hydroxylated m-ZrO$_2$($\bar{1}$11) at a bridging OH coverage of 4.5 nm⁻², N atom (in C6H18HfN3; bonded to 2 C and Hf) of the adsorbed product of the step O-H* + Hf(NMe2)4 → O-Hf(NMe2)3* + HNMe2, coverage 0.75 per nm² / r2SCAN on r2SCAN+rVV10 geometries (remark: the product may have lower forms) / Bader charge of N (ground state) -1.29 e / Bader charge of N (with the core hole, counting its charge) -1.20 e / adsorbate's gain of Bader electrons with the core hole (which overstates the charge transfer) 0.21